Calculations on W2MoMn3B4 (space group Amm2) with r2SCAN meta-GGA yield a net magnetization of 0.00 μB per atom.

With r2SCAN meta-GGA, we obtain for silver chromium fluoride (AgCrF4) (space group P21/c, #14) a net magnetization of 0.00 μB per atom.